Computed values

hydroxylated α-cristobalite SiO2(101) (single silanols, 4.9 OH/nm²), band of the symmetric O-C stretch of CH bonded to two O (mixed with the bend of CH bonded to two O; one mode per cell) at the reacting site after the step O-HfCl3* + HCOOH → O-HfCl2(O2CH)* + HCl (earlier: HfCl4 binds at O-H and loses Cl as HCl), lateral cell size 1.6 nm² | GGA-PBEsol (remark: not checked against measurements; another conformer than in r2SCAN+rVV10; the product may have lower forms) | absolute IR intensity A per cell (E-field perpendicular to the surface): 30 km/mol